DFT results

With r2SCAN+rVV10 shifted to the HSE06 gap, we obtain for La$_{3}$BiTe$_{3}$ in R-3, rhombohedral a theoretical absorption onset relative to the band gap of 0.09 eV, an E$_{onset}$ (direct absorption, α = 10/μm) of 1.38 eV, a linear absorption coefficient (direct transitions, 589 nm) of 16 per μm and an ideal solar cell efficiency η (thickness L = 0.5 μm, direct absorption) of 25.9 %.
Calculations on K$_{2}$GeI$_{2}$Cl$_{2}$ in I4/mmm, tetragonal with r2SCAN+rVV10 shifted to the HSE06 gap yield a theoretical absorption onset relative to the band gap of 0.00 eV, an E$_{onset}$ (direct absorption, α = 10/μm) of 2.78 eV, a linear absorption coefficient (direct transitions, 589 nm) of 8.6 per μm and an ideal solar cell efficiency η (thickness L = 0.5 μm, direct absorption) of 23.1 %.
With r2SCAN+rVV10 shifted to the HSE06 gap, we obtain for Sr3US6 in R-3c a theoretical absorption onset relative to the band gap of 0.44 eV, an E$_{onset}$ (direct absorption, α = 10/μm) of 2.77 eV, a linear absorption coefficient (direct transitions, 589 nm) of 0.00 per μm and an ideal solar cell efficiency η (thickness L = 0.5 μm, direct absorption) of 12.1 %.
With r2SCAN shifted to the HSE06 gap, we obtain for CoPSe in Pbca, orthorhombic a theoretical absorption onset relative to the band gap of 0.44 eV, an E$_{onset}$ (direct absorption, α = 10/μm) of 2.17 eV, a linear absorption coefficient (direct transitions, 589 nm) of 5.3 per μm and an ideal solar cell efficiency η (thickness L = 0.5 μm, direct absorption) of 19.0 %.
With r2SCAN+U shifted to the HSE06 gap, we obtain for Ba$_{2}$CeNbO$_{6}$ in I4/m, tetragonal a theoretical absorption onset relative to the band gap of 2.40 eV, an E$_{onset}$ (direct absorption, α = 10/μm) of 5.85 eV, a linear absorption coefficient (direct transitions, 589 nm) of 0.24 per μm and an ideal solar cell efficiency η (thickness L = 0.5 μm, direct absorption) of 5.6 %.
Calculations on C$_{12}$H$_{8}$Eu$_{2}$N$_{4}$O$_{14}$ in C2/c, monoclinic with r2SCAN+rVV10 shifted to the HSE06 gap yield a theoretical absorption onset relative to the band gap of 0.10 eV, an E$_{onset}$ (direct absorption, α = 10/μm) of 2.80 eV, a linear absorption coefficient (direct transitions, 589 nm) of 0.00 per μm and an ideal solar cell efficiency η (thickness L = 0.5 μm, direct absorption) of 8.6 %.
With r2SCAN+rVV10 shifted to the HSE06 gap, we obtain for CsPdUS$_{3}$ in Cmcm, orthorhombic a theoretical absorption onset relative to the band gap of 0.19 eV, an E$_{onset}$ (direct absorption, α = 10/μm) of 1.32 eV, a linear absorption coefficient (direct transitions, 589 nm) of 23 per μm and an ideal solar cell efficiency η (thickness L = 0.5 μm, direct absorption) of 26.3 %.
With r2SCAN+rVV10 shifted to the HSE06 gap, we obtain for Cs3NaMo2S8 in P-3m1 a theoretical absorption onset relative to the band gap of 0.26 eV, an E$_{onset}$ (direct absorption, α = 10/μm) of 2.76 eV, a linear absorption coefficient (direct transitions, 589 nm) of 0.00 per μm and an ideal solar cell efficiency η (thickness L = 0.5 μm, direct absorption) of 8.4 %.
Calculations on MnSbS2Br in C2/m with r2SCAN+rVV10 shifted to the HSE06 gap yield a theoretical absorption onset relative to the band gap of 0.45 eV, an E$_{onset}$ (direct absorption, α = 10/μm) of 3.01 eV, a linear absorption coefficient (direct transitions, 589 nm) of 0.00 per μm and an ideal solar cell efficiency η (thickness L = 0.5 μm, direct absorption) of 7.9 %.
Calculations on Li$_{3}$NdPm$_{2}$Te$_{6}$ in C2/m, monoclinic with r2SCAN+rVV10 shifted to the HSE06 gap (remark: 4f levels left out) yield a theoretical absorption onset relative to the band gap of 1.23 eV, an E$_{onset}$ (direct absorption, α = 10/μm) of 2.62 eV, a linear absorption coefficient (direct transitions, 589 nm) of 0.00 per μm and an ideal solar cell efficiency η (thickness L = 0.5 μm, direct absorption) of 5.0 %.
Calculations on Al2BiS4 in P4/nnc with r2SCAN shifted to the HSE06 gap with spin–orbit coupling yield a theoretical absorption onset relative to the band gap of 0.07 eV, an E$_{onset}$ (direct absorption, α = 10/μm) of 2.69 eV, a linear absorption coefficient (direct transitions, 589 nm) of 0.00 per μm and an ideal solar cell efficiency η (thickness L = 0.5 μm, direct absorption) of 12.3 %.
With r2SCAN shifted to the HSE06 gap, we obtain for RhRuTaO$_{6}$ in P4$_{2}$nm, tetragonal a theoretical absorption onset relative to the band gap of 0.07 eV, an E$_{onset}$ (direct absorption, α = 10/μm) of 1.88 eV, a linear absorption coefficient (direct transitions, 589 nm) of 41 per μm and an ideal solar cell efficiency η (thickness L = 0.5 μm, direct absorption) of 24.7 %.
Calculations on ZnInAlTeSe$_{3}$ in P1, triclinic with r2SCAN+rVV10 shifted to the HSE06 gap yield a theoretical absorption onset relative to the band gap of 0.14 eV, an E$_{onset}$ (direct absorption, α = 10/μm) of 2.93 eV, a linear absorption coefficient (direct transitions, 589 nm) of 0.00 per μm and an ideal solar cell efficiency η (thickness L = 0.5 μm, direct absorption) of 15.8 %.
Calculations on ordered SnSe$_{0.25}$S$_{0.75}$ in Pm, monoclinic with r2SCAN+rVV10 shifted to the HSE06 gap yield a theoretical absorption onset relative to the band gap of 0.50 eV, an E$_{onset}$ (direct absorption, α = 10/μm) of 1.99 eV, a linear absorption coefficient (direct transitions, 589 nm) of 15 per μm and an ideal solar cell efficiency η (thickness L = 0.5 μm, direct absorption) of 18.9 %.
Calculations on Ba2NpSnS6 in P21/c with r2SCAN+rVV10 shifted to the HSE06 gap yield a theoretical absorption onset relative to the band gap of 0.28 eV, an E$_{onset}$ (direct absorption, α = 10/μm) of 2.26 eV, a linear absorption coefficient (direct transitions, 589 nm) of 0.68 per μm and an ideal solar cell efficiency η (thickness L = 0.5 μm, direct absorption) of 17.8 %.
With r2SCAN shifted to the HSE06 gap, we obtain for NaFeSe$_{2}$ in C2/c, monoclinic a theoretical absorption onset relative to the band gap of 0.16 eV, an E$_{onset}$ (direct absorption, α = 10/μm) of 2.40 eV, a linear absorption coefficient (direct transitions, 589 nm) of 0.00 per μm and an ideal solar cell efficiency η (thickness L = 0.5 μm, direct absorption) of 15.0 %.